Computed values

RbFe2F6 (Pnma) by r2SCAN+U => magnetic moment per atom 0.00 μB per atom
LiV₃O₄ (Pm3̄m, cubic) by r2SCAN+U => mean atomic volume 9.3 Å^3/atom
Rb₃Mn₄CuP₄ (Amm2, orthorhombic) by r2SCAN => maximum local magnetic moment 3.94 μB, magnetisation μ0M 0.00 T, E(lowest non-FM order) − E(FM) -428 meV per magnetic atom
monoclinic sodium azide by r2SCAN => formation enthalpy -0.13 eV per atom; vs lab value: NaN3 (R-3m): formation enthalpy = 21.25 kJ/mol (298 K)
HfTi2N3Br3 (P21/m) by PBE => formation enthalpy -1.47 eV per atom
Rb₃Pt₂Sc₃S₁₀ (Cm, monoclinic) by r2SCAN+rVV10 => formation enthalpy -1.48 eV per atom
Pb2FeRuO6 (R3) by r2SCAN+rVV10 => maximum local magnetic moment 3.78 μB, magnetisation μ0M 0.00 T, E(lowest non-FM order) − E(FM) -105 meV per magnetic atom
CrAsS (P2₁3, cubic) by r2SCAN+rVV10 => magnetic moment per atom 1.00 μB per atom
Rb₂AgInBr₆ (P2₁/c, monoclinic) by HSE06 => calculated VBM–CBM gap 1.97 eV
CsRbCr₂F₆ (P4/m, tetragonal) by r2SCAN+U => crystal density 4.52 g/cm3, E_compound − E_competing phases 36 meV atom⁻¹
Ca2MnNi3 (R-3m) by r2SCAN => calculated VBM–CBM gap 0.00 eV
Rb₂TaBr₄F₂ (C2/m, monoclinic) by r2SCAN+rVV10 => maximum local magnetic moment 0.33 μB, magnetisation μ0M 0.00 T, E(lowest non-FM order) − E(FM) -7 meV per magnetic atom
ordered Na₀.₅Li₀.₅N₃ (C2/m, monoclinic) by HSE06 => calculated minimum direct energy gap 5.47 eV
CrNb₃N₃ (Pm3̄m, cubic) by PBE => crystal density 7.65 g/cm3, E_compound − E_competing phases 196 meV atom⁻¹, cohesive energy per atom 6.62 eV per atom, D(EF) 0.42 per eV per atom
CaFe2O4 (Cc) by PBE => crystal density 3.34 g/cm3, E_compound − E_competing phases -24 meV atom⁻¹, cohesive energy per atom 5.28 eV per atom; vs lab value: CaFe2O4 (Pnma): density = 4.68 g/cm³
Mn2ScOsO6 (R3) by r2SCAN+U => maximum local magnetic moment 4.08 μB, magnetisation μ0M 0.72 T, E(lowest non-FM order) − E(FM) 42 meV per magnetic atom